Computed values

gas-phase ligand exchange between Ti(CH3)Cl3 and AlH3 to form TiH(CH3)Cl2 and AlH2Cl by collision-limit rate theory on PBE0-D3(BJ)//ωB97X-D3(BJ) (remark: not checked against measurements; no saddle was found, and the real rate may be far lower) → upper limit to log₁₀ k at 100 °C (high-pressure limit, k in cm³ molecule⁻¹ s⁻¹) -12.1, upper limit to log₁₀ k at 200 °C (high-pressure limit, k in cm³ molecule⁻¹ s⁻¹) -11.2, upper limit to log₁₀ k at 300 °C (high-pressure limit, k in cm³ molecule⁻¹ s⁻¹) -10.6, upper limit to log₁₀ k at 400 °C (high-pressure limit, k in cm³ molecule⁻¹ s⁻¹) -10.1
gaseous TiCl3(NCO), name: trichloro(isocyanato)titanium by ωB97X-D3(BJ) → zero-point energy 0.489 eV, smallest harmonic wavenumber 12 cm⁻¹, harmonic wavenumber of the highest-frequency mode 2338 cm⁻¹
CdF(g) + e⁻ → Cd(g) + F⁻(g) by CCSD(T)//ωB97X-D3(BJ) (remark: not checked against measurements) → 0 K thermochemical threshold energy -0.90 eV
NH2/NH-terminated β-Si3N4(0001) (6.0 NH2/nm², 6.0 NH/nm²), etch step (*N)2(*NH)GeF + HF(g) → (*N)2GeF2···*NH2 (HF adding across the Ge-N back bond (to *NH); Ge in place of the reacting Si atom), computational cell spanning 1.50 nm² in the surface plane by HSE06-D3(BJ)//r2SCAN+rVV10 with a ωB97M-V cluster correction (remark: not checked against measurements) → E_ads = E(surface + reactant) − E(surface) − E(reactant) -0.72 eV, reaction energy from separated reactants to product -0.03 eV